Computed values

LaZr9O20 in P1 by r²SCAN => bulk modulus 201 GPa